DFT results

HSE06 predicts that CaV2O6 (calcium metavanadate) [C2/m, no. 12] has a calculated bandgap energy of 4.1 eV.

HSE06 predicts that C7H9NO2 [P-1, no. 2] has a calculated bandgap energy of 4.8 eV.